DFT results

With r2SCAN+rVV10, we obtain for Si65N25H10 glass (2.596 g/cc) (remark: a learned potential made the glass) a Cahill-Pohl minimum thermal conductivity at room temperature of 1.3 W/m-K, a Cahill-Pohl lower limit to the thermal conductivity at high T of 1.7 W/m-K, a P-wave velocity VP of 8.38 km/s and a vT of 4.73 km/s.